Formula	Symmetry	Case	Theory	Remark	Theoretical energy band gap [eV]	experimental value
Y3Tl	Pm-3m, No. 221	-1.5% biaxial strain in the (111) plane	OFR2	-	0.00	-
LaIn2BiSe4	P2/m, No. 10	-1.2% biaxial strain in the (010) plane	DFT (r2SCAN)	doubtful: the gap is so narrow that the bands may be crossed or inverted	0.02	-
SrNiCuAu	Pm, No. 6	+0.5% biaxial strain in the (100) plane	DFT (r2SCAN)	-	0.00	-
Ti6MnCo	I4/mmm, No. 139	-	DFT (LDA)	-	0.00	-
Ge3O4	Pbam, No. 55	-	DFT (LDA)	-	1.59	-
CH3SiNO	Pnma, No. 62	-	r2SCANh+SOC	-	7.01	-
Hf2CoCu3Al2	P3m1, No. 156	-	BLYP	-	0.00	-
TaCo4Ge6	I-42m, No. 121	-	SCAN	-	0.00	-
Ne	P63/mmc, No. 194	-	LDA (VWN)	-	11.76	Ne (solid, Fm-3m): band gap = 21.42 eV (exciton absorption spectrum)
IrPt5	C2/m	at 12 GPa	HSE12	-	0.00	-
C8H20AuF6N4P	C2/m, No. 12	-	TPSSh	-	4.48	-
Al3GaP4S12Se4	P1, No. 1	-	mBEEF	-	2.69	-
ZrCrAl6	P4/mmm, No. 123	-	DFT (LDA)	-	0.00	-
VPd3	P63/mmc, No. 194	-	hybrid DFT (HSE06)	-	0.00	-
Ag2ZnSnS3Te	Cm	Cm order with 67% unlike pairs	DFT (r2SCAN)	-	0.17	-
Mg2ZnAs2	Ibam, No. 72	-	HSE12s	-	0.24	-